We ran MACE-MPA-0 (machine-learned potential) on NbAuAl in P63/mmc and found that its bulk modulus is 149 GPa.